Computed values

crystal	symmetry	method	result
In$_{2}$N$_{5}$Sc$_{2}$Y	R$\bar{3}$m	PBE	enthalpy of formation -0.95 eV atom⁻¹
Cs2Au2Br5Cl	Fmm2	PBE	volume per atom 36.6 A^3/atom